Simulation summary

Task: estimate the DFT (r2SCAN) result for Ba2Ge4SnZn3 (P-4m2, #115).
Answer: interband ε2 averaged over 800–2500 nm 18

Task: estimate the DFT (r2SCAN) result for Sc2CoIn (P4/mmm).
Answer: worst-axis resistivity scaling figure of merit ρ0 × λ 28.9 ×10⁻¹⁶ Ω m² and spin polarization P of the electric current 39 %

Task: estimate the DFT (r2SCAN) result for GdPt4Sn2Y (P-6m2, #187).
Answer: plasma frequency ωp 4.41 eV, rms band velocity at the Fermi level 5.90 ×10⁵ m/s, ρ·λ 16.0 ×10⁻¹⁶ Ω m², lowest plasma frequency ωp 2.93 eV, maximum plasma frequency 4.99 eV and resistivity scaling figure of merit ρλ for the best axis 13.0 ×10⁻¹⁶ Ω m²

Q: What does DFT (r2SCAN) give for B6Gd2Os (Pbam, #55)?
A: The number of electrons in occupied 5d states per Gd atom is 2.1, the band center ε_5d − EF of occupied Gd states is -4.11 eV, the number of electrons in occupied 4f states per Gd atom is 7.1, the band center ε_4f − EF of occupied Gd states is -4.45 eV, the number of electrons in occupied 5d states per Os atom is 6.6 and the band center ε_5d − EF of occupied Os states is -3.49 eV.

Q: What does DFT (r2SCAN) give for AuCrS2 (R3m, #160)?
A: The number of electrons in occupied 5d states per Au atom is 9.7, the centroid of the occupied Au 5d PDOS (E_VBM = 0) is -3.09 eV, the number of electrons in occupied 3d states per Cr atom is 4.7, the centroid of the occupied Cr 3d PDOS (E_VBM = 0) is -2.30 eV, the number of electrons in occupied 3p states per S atom is 4.7 and the centroid of the occupied S 3p PDOS (E_VBM = 0) is -3.57 eV.

Task: estimate the r²SCAN+rVV10 result for CsGdS2 (P63/mmc, #194).
Answer: CBM effective mass 0.56 m_e

Q: What does r²SCAN+rVV10 shifted to the HSE06 gap give for δ-CsPbI3 (Pnma)?
A: The threshold energy for direct absorption of 1 per micrometer is 3.29 eV, the calculated absorption edge offset above Eg is 0.09 eV, the threshold energy for direct absorption of 10 per micrometer is 3.94 eV, the direct absorption coefficient at 589 nm is 0.00 per μm and the maximum theoretical PV efficiency for a 0.5-micrometer-thick absorber (direct absorption only) is 2.2 %.

Q: What does r²SCAN+U+rVV10 shifted to the HSE06 gap give for RbCrBr3 (P-1)?
A: The threshold energy for direct absorption of 1 per micrometer is 2.89 eV, the calculated absorption edge offset above Eg is 0.08 eV, the threshold energy for direct absorption of 10 per micrometer is 4.90 eV, the direct absorption coefficient at 589 nm is 0.00 per μm and the maximum theoretical PV efficiency for a 0.5-micrometer-thick absorber (direct absorption only) is 3.4 %.

Task: estimate the r²SCAN+rVV10 result for C11H18N2O2 (P-1).
Answer: stiffness coefficient c44 4.7 GPa, stiffness coefficient c55 11.1 GPa, stiffness coefficient c66 6.1 GPa, stiffness coefficient c14 -1.6 GPa, stiffness coefficient c15 0.1 GPa and stiffness coefficient c16 -1.3 GPa

Task: estimate the DFT (r2SCAN) result for Ga3Pd4Y2 (Cmce, #64).
Answer: imaginary part of the interband dielectric function at 3 eV 11 and imaginary part of the interband dielectric function at 5 eV 7.1

Q: What does DFT (r2SCAN) give for Hf2ScSn2 (P4/mbm, #127)?
A: The Fermi-level DOS projected onto Sc 3d orbitals (per eV per Sc atom) is 1.12, the Fermi-level DOS projected onto Hf 5d orbitals (per eV per Hf atom) is 0.95, the Fermi-level DOS projected onto Sn 5s orbitals (per eV per Sn atom) is 0.007 and the Fermi-level DOS projected onto Sn 5p orbitals (per eV per Sn atom) is 0.15.

Task: estimate the DFT (r2SCAN) result for Ga3GePd2Y3 (P-62m, #189).
Answer: worst-axis resistivity scaling figure of merit ρ0 × λ 31.0 ×10⁻¹⁶ Ω m²

Task: estimate the DFT (r2SCAN) result for C5TaTi5 (C2/m, #12).
Answer: colour parameter L* 73, a* 3, CIE 1976 b* coordinate 3 and chroma in the CIE L*a*b* colour space 4

Task: estimate the DFT (r2SCAN) result for Hf3IrCu2Al3 (P-62m).
Answer: real permittivity ε′ at 633 nm 3.7 and imaginary part of the relative permittivity at 633 nm 19

Task: estimate the r²SCAN+rVV10 result for ErNa2PrTe4 (P2/m, #10).
Answer: CBM effective mass 0.47 m_e

Q: What does DFT (r2SCAN) give for H4ILi3N2 (Cmc21, #36)?
A: The E_hull is 29 meV per atom, the cohesive energy of the solid is 3.19 eV atom⁻¹, the crystal density is 2.37 g/cm^3 and the spin-orbit-corrected formation energy per atom is -0.697 eV atom⁻¹.

Task: estimate the DFT (r2SCAN) result for the 119Sn Mössbauer spectrum of Co2S3Sn3 (R-3, #148).
Answer: mean isomer shift δ with respect to CaSnO3 or SnO2 2.31 mm/s

Q: What does DFT (r2SCAN) give for La2CoRh3As4 (P-4m2)?
A: The electronic density of states at the Fermi level N(EF) is 0.42 per eV per atom.

Task: estimate the DFT (r2SCAN) result for CaCuO2 (C2/m, #12).
Answer: splitting between the top valence band and the next same-spin band 0.54 eV

Task: estimate the DFT (r2SCAN) result for Al2MgMnPt4 (R-3m, #166).
Answer: V/N 14.7 Å^3/atom

Q: What does DFT (r2SCAN) give for AgLa2OSc (P4/mmm, #123)?
A: The free-carrier plasma energy without interband screening is 3.62 eV, the lowest of the three principal unscreened plasma energies is 3.14 eV, the position of the lowest plasmon resonance is 11.49 eV, the LSPR quality factor −ε′/ε″ (λ = 633 nm) is 0.27, the opaque-surface solar absorptance α_sol is 44 % and the visible transmittance T_vis at a film thickness of 10 nm is 32 %.

Task: estimate the DFT (r2SCAN) result for Ni5IrZn6 (Cmmm).
Answer: free-carrier plasma energy without interband screening 4.98 eV, lowest of the three principal unscreened plasma energies 4.79 eV, position of the lowest plasmon resonance 14.22 eV, LSPR quality factor −ε′/ε″ (λ = 633 nm) 0.35, opaque-surface solar absorptance α_sol 38 % and visible transmittance T_vis at a film thickness of 10 nm 29 %

Q: What does r²SCAN+rVV10 give for Ca2CuSb2 (Cmc21, #36)?
A: The DOS at EF with SOC is 0.49 per eV per atom.

Q: What does DFT (r2SCAN) give for AgOY (Cmce, #64) (remark: metallic, and in good metals electrons carry most of the heat)?
A: The Pugh ratio (K/G) is 2.84, the longitudinal wave velocity is 4.26 km s⁻¹, the transverse sound velocity is 2.08 km s⁻¹, the mean sound velocity vm is 2.34 km s⁻¹, the Debye characteristic temperature is 264 K and the minimum lattice thermal conductivity κ_min is 0.67 W m-1 K-1.